Simulation summary

compound, symmetry, case, method, remark, result
MoW3S8, -, "sheet, -2% uniaxial strain in its plane, at right angles to a shortest lattice vector", GFN1-xTB (tight binding), -, energy relative to the unstrained structure 4.077 meV/atom; uniaxial membrane stress (negative in compression) -2.228 N/m
PtCoTi2Si2, P21/m, +2.4% uniaxial strain along [100], SevenNet-0 (machine-learned potential), -, energy relative to the unstrained structure 2.573 meV/atom; uniaxial tensile stress (negative in compression) 2.341 GPa
Cu2Ni2Co, R-3m, -0.5% biaxial strain in the (0001) plane, PET-OMat-S (machine-learned potential), -, energy relative to the unstrained structure 0.641 meV/atom; average of the two in-plane principal stresses (tension taken as positive) -1.865 GPa
NaBiTi2O6, C2/m, "+2% biaxial strain in the (100) plane, other dimensions held", CHGNet 0.3.0 (machine-learned potential), -, energy relative to the unstrained structure 6.137 meV/atom; average of the two in-plane principal stresses (tension taken as positive) 2.876 GPa
2H-CoAgO2, P63/mmc, "+2.25% biaxial strain in the (0001) plane, other dimensions held", SevenNet-0 (machine-learned potential), -, energy relative to the unstrained structure 9.408 meV/atom; average of the two in-plane principal stresses (tension taken as positive) 4.958 GPa
GaInPAs, P3m1, -0.5% biaxial strain in the (11-20) plane, PET-OMat-S+D3(BJ) (machine-learned potential), -, energy relative to the unstrained structure 0.509 meV/atom; average of the two in-plane principal stresses (tension taken as positive) -0.660 GPa
In3Ni2, P-3m1, "+1.5% biaxial strain in the (11-20) plane, other dimensions held", DFT-LDA, doubtful, energy relative to the unstrained structure 6.375 meV/atom
Ni6Pt3Fe2Mn, Pmm2, +4.5% shear strain between [001] and [100], SevenNet-l3i5 (machine-learned potential), -, energy relative to the unstrained structure 6.737 meV/atom; shear stress τ 3.907 GPa
MnNiF4, Cmmm, "+2.25% biaxial strain in the (100) plane, other dimensions held", MACE-MPA-0 (machine-learned potential), -, energy relative to the unstrained structure 10.77 meV/atom; average of the two in-plane principal stresses (tension taken as positive) 5.670 GPa
Ga3InTe4, P3m1, "+2% biaxial strain in the (0001) plane, other dimensions held", PBE+D3(BJ), -, energy relative to the unstrained structure 5.957 meV/atom; average of the two in-plane principal stresses (tension taken as positive) 1.535 GPa
Al3GaSc2N6, Cm, +1% biaxial strain in the (100) plane, PET-OMAD-S+D3(BJ) (machine-learned potential), -, energy relative to the unstrained structure 3.046 meV/atom; average of the two in-plane principal stresses (tension taken as positive) 5.172 GPa
Hf2ZrBa3O9, P4/mmm, -1.5% uniaxial strain along [001], PET-MAD-S 1.6+D3(BJ) (machine-learned potential), -, energy relative to the unstrained structure 3.364 meV/atom; uniaxial tensile stress (negative in compression) -5.009 GPa
Ti2V4TaNbSi8, Amm2, -1.6% uniaxial strain along [100], SevenNet-l3i5 (machine-learned potential), doubtful: it relaxed to a cell whose proportions differ from the given one's by over 8%, energy relative to the unstrained structure 2.770 meV/atom; uniaxial tensile stress (negative in compression) -3.843 GPa
Ge-IV, -, +1.5% biaxial strain in the (110) plane, PET-OMat-S (machine-learned potential), -, energy relative to the unstrained structure 3.259 meV/atom; average of the two in-plane principal stresses (tension taken as positive) 1.641 GPa
full-Heusler AlFe2Nb, Fm-3m, -1.5% biaxial strain in the (001) plane, GGA-PBEsol, -, energy relative to the unstrained structure 8.732 meV/atom; average of the two in-plane principal stresses (tension taken as positive) -7.139 GPa
WMoS3Se, P3m1, +0.8% biaxial strain in the (0001) plane, GFN1-xTB (tight binding), doubtful: it relaxed to a cell whose proportions differ from the given one's by over 8%, energy relative to the unstrained structure 1.416 meV/atom; average of the two in-plane principal stresses (tension taken as positive) 1.583 GPa
Al4CuAu, I422, +1% uniaxial strain along [001], EAM (force field), -, energy relative to the unstrained structure 0.234 meV/atom; uniaxial tensile stress (negative in compression) 0.436 GPa
Ga3InSe3S, P3m1, -0.8% biaxial strain in the (0001) plane, PBE+D3(BJ), -, energy relative to the unstrained structure 1.114 meV/atom; average of the two in-plane principal stresses (tension taken as positive) -0.840 GPa
Zr2SrBaO6, Pmm2, "-1.5% uniaxial strain along [010], other dimensions held", GGA-PBEsol, -, energy relative to the unstrained structure 3.509 meV/atom; uniaxial tensile stress (negative in compression) -4.864 GPa
ZrO2, P42/nmc, "-2.4% biaxial strain in the (001) plane, other dimensions held", rigid-ion Morse (force field), doubtful, energy relative to the unstrained structure 33.61 meV/atom; average of the two in-plane principal stresses (tension taken as positive) -21.59 GPa
AlGaIn2Sb4, Cm, +4.5% biaxial strain in the (001) plane, r²SCAN, -, energy relative to the unstrained structure 32.34 meV/atom; average of the two in-plane principal stresses (tension taken as positive) 3.421 GPa
wurtzite InSb, P63mc, +1.6% biaxial strain in the (0001) plane, GGA-PBE, -, energy relative to the unstrained structure 4.553 meV/atom; average of the two in-plane principal stresses (tension taken as positive) 1.222 GPa
Ni2Pt3Fe5, P4/mmm, -3% biaxial strain in the (100) plane, SevenNet-0 (machine-learned potential), -, energy relative to the unstrained structure 18.75 meV/atom; average of the two in-plane principal stresses (tension taken as positive) -7.589 GPa
Ni2CoSi6, Immm, -1% biaxial strain in the (001) plane, MACE-MPA-0 (machine-learned potential), -, energy relative to the unstrained structure 2.473 meV/atom; average of the two in-plane principal stresses (tension taken as positive) -3.057 GPa